compound & symmetry & system & functional & remark & formation energy [eV] \\
\hline
ordered Sn$_{0.125}$Si$_{0.375}$Ge$_{0.5}$ & No. 6 & neutral Ge-site vacancy (V$_\text{Ge}$) (next to 2 Ge and 2 Sn), 32-atom cell, μ$_i$ = μ$_i$(pure element) & DFT-LDA & doubtful: it includes the strain energy of another functional's geometry & 1.3 \\